Calculated properties

tetragonal Zr3Co39Ga38 [P4/m] by DFT-r2SCAN (remark: the magnetic order is undecided) -> maximum local magnetic moment 0.93 μ_B, magnetization 0.08 T, unsigned degree of spin polarisation at EF 8 %, energy of the lowest non-ferromagnetic order relative to the ferromagnetic state -26 meV per magnetic atom
orthorhombic HfIr [Cmcm] by DFT-r2SCAN -> theoretical density 17.26 g cm⁻³, E_compound − E_competing phases -149 meV atom⁻¹, atomisation energy per atom 7.80 eV/atom, density of states at the Fermi level 0.31 per eV per atom
LiAs3O8 [P21/c] by DFT-HSE06 -> calculated minimum direct band gap 3.10 eV, calculated band gap with SOC 3.10 eV, theoretical density 5.49 g cm⁻³, E_compound − E_competing phases 63 meV atom⁻¹
cubic Y3In2Al3O12 [Ia-3d] by DFT-r2SCAN -> incompressibility 169 GPa
monoclinic CdGe3O7 [C2] by the study of doping limits (r²SCAN, against HSE06's band edges) -> depth of the n-type pinning level below the bottom of the conduction band -0.43 eV
monoclinic AgBeAlTe3 [P21] by r²SCAN+rVV10 -> average volume per atom 27.4 A^3/atom
monoclinic KNa3GeNb2TeO12 [C2/m] by DFT-PBEsol -> formation energy -2.00 eV/atom
triclinic Ca2Lu6Hf2Te15 [P-1] by DFT-r2SCAN -> theoretical density 6.75 g cm⁻³, E_compound − E_competing phases 55 meV atom⁻¹, atomisation energy per atom 4.50 eV/atom
cubic ZrC by DFT-r2SCAN -> shear modulus 172 GPa, Young's modulus (Y) 413 GPa; vs experiment: shear modulus = 163.5 GPa (isotropic average), Young's modulus = 400 GPa (298 K)
6H-RbZnF3 by DFT-r2SCAN -> incompressibility 68 GPa
Cd3I5 [C2/m] by r²SCAN+rVV10 -> formation energy -0.64 eV/atom
orthorhombic Sc2ZrTaReOs3 [Pmm2] by DFT-r2SCAN -> magnetic moment 0.00 μB/atom